Computed values

| crystal | space group | functional | result |
|---|---|---|---|
| Be8MgC3N2 | P-3m1 | r2SCAN | volumetric mass density 2.70 g/cm^3; energy relative to competing phases 11 meV per atom; E_coh 5.22 eV/atom |
| Y2N | R-3m | r2SCAN | volumetric mass density 5.02 g/cm^3; energy relative to competing phases 78 meV per atom; E_coh 5.57 eV/atom; DOS at the Fermi level 0.34 per eV per atom |
| Mg7Zn8OsC16O48 | R-3 | r2SCAN | volumetric mass density 4.11 g/cm^3; energy relative to competing phases 33 meV per atom; E_coh 5.42 eV/atom |
| Ca15EuO32 | I4/mmm | r2SCAN | volumetric mass density 3.62 g/cm^3; energy relative to competing phases 118 meV per atom; E_coh 4.66 eV/atom |